According to r²SCAN+rVV10, tricarbonyl(1,3-cyclohexadiene)ruthenium adsorbed on a full inhibitor layer of trimethoxy(propyl)silane (bound by Si(nPr)(OMe)3 → SiC5H13O2* + CH3O*; 1.7 per nm²), less one molecule per cell, on bare TiN(100) (1.78 nm² cell) has a minimum O(molecule)–Ti(surface) distance of 2.16 Å, a height of the precursor's Ru relative to the undisturbed layer's topmost non-H atom of -0.2 Å and a q_Bader of the adsorbed molecule of -0.81 e.